Computed values

Nd<sub>4</sub>Rh<sub>4</sub>Ge<sub>3</sub> (C2/c) / r2SCAN (remark: 4f levels left out) / theoretical VBM–CBM gap: 0.00 eV
Nb<sub>3</sub>Au<sub>2</sub>N (P4<sub>1</sub>32) / r2SCAN / ΔE<sub>f</sub>: -0.61 eV per atom